Computed values

## marcasite-type iron diselenide in No. 58, temperature: 600
scattering in proportion to the density of states in r²SCAN with spin-orbit coupling results
Seebeck coefficient α (no doping, 600 K, 1/τ ∝ DOS): 454 μV K⁻¹

## Cu₂S₃Si in No. 44, temperature: 600
scattering in proportion to the density of states in r²SCAN with spin-orbit coupling results
Seebeck coefficient α (no doping, 600 K, 1/τ ∝ DOS): -297 μV K⁻¹

## kesterite Cu₂SiTe₄Zn, temperature: 600
scattering in proportion to the density of states in r²SCAN with spin-orbit coupling results
Seebeck coefficient α (no doping, 600 K, 1/τ ∝ DOS): -198 μV K⁻¹

## Y2SiCl2 in R-3m, temperature: 600, bands: hse06
Boltzmann transport with scattering in proportion to the density of states (r²SCAN's bands fitted to HSE06's, with spin-orbit coupling) results
Seebeck coefficient α (no doping, 600 K, 1/τ ∝ DOS): -251 μV K⁻¹

## lead(II) telluride in No. 166, temperature: 600, bands: hse06
Boltzmann transport with scattering in proportion to the density of states (r²SCAN's bands fitted to HSE06's, with spin-orbit coupling) results
Seebeck coefficient α (no doping, 600 K, 1/τ ∝ DOS): -4 μV K⁻¹